[r²SCAN] Ag (Fm-3m), Os on Ag's site at the top of the slip by 1/6[11-2] on (111): Bader charge of Os (on the site nearest the fault plane) = -0.20 e, distance from Os to its nearest atom (on the site nearest the fault plane) = 2.796 Å, Bader charge of Os (far from the fault) = -0.21 e, distance from Os to its nearest atom (far from the fault) = 2.86 Å, relaxation volume (far from the fault) = -4.3 Å³
[r²SCAN] elemental ruthenium (P63/mmc), Os solute atom at an Ru lattice site near the I2 SF on (0001): Bader charge of Os (on the site nearest the fault plane) = -0.14 e, distance from Os to its nearest atom (on the site nearest the fault plane) = 2.639 Å, Bader charge of Os (far from the fault) = -0.12 e, distance from Os to its nearest atom (far from the fault) = 2.64 Å, relaxation volume (far from the fault) = 0.6 Å³
[r2SCAN (VASP)] Al (Fm-3m), Os on Al's site at the coherent twin boundary on (111): Bader charge of Os (on the site nearest the fault plane) = -4.7 e, shortest Os-Al distance (on the site nearest the fault plane) = 2.740 Å, displacement of Os off its site (on the site nearest the fault plane) = 0.00 Å, Bader charge of Os (far from the fault) = -4.9 e, shortest Os-Al distance (far from the fault) = 2.737 Å, displacement of Os off its site (far from the fault) = 0.00 Å